formula & space group & functional & result \\
\hline
trigonal MnCd₂Tl₃F₉ & P3̄m1 & r²SCAN+U & energy offset ΔE to the next same-spin valence band 0.09 eV \\
ScPuF6 & Fm-3m & r²SCAN & energy offset ΔE to the next same-spin valence band 0.23 eV \\
cubic FeKCs₂Cl₆ & Fm3̄m & r²SCAN+U+rVV10 & energy offset ΔE to the next same-spin valence band 0.00 eV \\
KGdCdTe3 & Cmcm & r²SCAN+rVV10 & energy offset ΔE to the next same-spin valence band 0.04 eV \\
Gd2Te3 & Pnma & r²SCAN+rVV10 & energy offset ΔE to the next same-spin valence band 0.20 eV \\
rhombohedral V₂NbTaO₆ & R3 & r²SCAN+U & energy offset ΔE to the next same-spin valence band 0.19 eV \\
orthorhombic USr₂RbSe₅ & Immm & r²SCAN+rVV10 & energy offset ΔE to the next same-spin valence band 0.33 eV \\
monoclinic ZrCr₂Sr₃O₉ & C2 & r²SCAN+U & energy offset ΔE to the next same-spin valence band 0.03 eV \\
CdFe3(CO3)4 & P1 & r²SCAN+U & energy offset ΔE to the next same-spin valence band 0.01 eV; magnitude of the VBM offset between spin channels 0.08 eV \\
rhombohedral TiMn₃O₈ & R3̄m & r²SCAN+U+rVV10 & energy offset ΔE to the next same-spin valence band 0.06 eV \\
triclinic CoCdP₂O₇ & P1 & r²SCAN+U & energy offset ΔE to the next same-spin valence band 0.08 eV \\
monoclinic OsAc₂NaO₆ & P2₁/c & r²SCAN & energy offset ΔE to the next same-spin valence band 0.02 eV \\
tetragonal Mn₃Rb₄F₁₀ & I4/mmm & r²SCAN+U & energy offset ΔE to the next same-spin valence band 0.00 eV \\
trigonal RuTiBiO₆ & P312 & r²SCAN & energy offset ΔE to the next same-spin valence band 0.49 eV \\
orthorhombic MoCa₂O₄ & Pbca & r²SCAN+U & energy offset ΔE to the next same-spin valence band 0.00 eV \\
tetragonal V₂YYbO₈ & I4̄m2 & r²SCAN & energy offset ΔE to the next same-spin valence band 0.00 eV \\
triclinic FeHg₂KCl₈ & P1̄ & r²SCAN+U+rVV10 & energy offset ΔE to the next same-spin valence band 0.01 eV \\
tetragonal Pd₂Gd₂O₅ & P4₂/m & r²SCAN & energy offset ΔE to the next same-spin valence band 0.05 eV \\
monoclinic PuGdBr₆ & C2 & r²SCAN+rVV10 & energy offset ΔE to the next same-spin valence band 0.15 eV; magnitude of the VBM offset between spin channels 1.58 eV \\
monoclinic NbGd₂KO₆ & C2/m & r²SCAN & energy offset ΔE to the next same-spin valence band 0.16 eV \\
trigonal NpScYO₆ & P3̄1c & r²SCAN & energy offset ΔE to the next same-spin valence band 0.00 eV; magnitude of the VBM offset between spin channels 0.63 eV \\
trigonal CoZnSr₂O₂Se₂ & P3m1 & r²SCAN & energy offset ΔE to the next same-spin valence band 0.00 eV \\
triclinic SnPaLi₂Cl₈ & P1̄ & r²SCAN+rVV10 & energy offset ΔE to the next same-spin valence band 1.54 eV; magnitude of the VBM offset between spin channels 1.54 eV \\
Ba4HgI5 & Immm & r²SCAN+rVV10 & energy offset ΔE to the next same-spin valence band 0.43 eV \\